DFT results

crystal	space group	functional	area fraction of {001} facets in the Wulff shape [%]
tetragonal NaAc5Se8	I-4, no. 82	r²SCAN+rVV10	5